Computed values

Crystal; Space group; Theory; Result
Ni3SnS4; P-43m; r2SCAN; "polycrystalline Poisson's ratio ν (Hill average) 0.300; polycrystalline P-wave velocity 4.128 km/s; speed of sound (shear waves, polycrystal) 2.208 km/s; θ_D from the mean sound velocity 283.7 K"
CuNi3Ca2SiGe; P3m1; MACE-MPA-0 (machine-learned potential); bulk modulus B 74 GPa
Ni2Co2Hf3Si5; Pmm2; BEEF-vdW; heat of formation -0.5 eV atom⁻¹
FeRuCe; Imma; LDA; net spin moment 0.5 μ_B/atom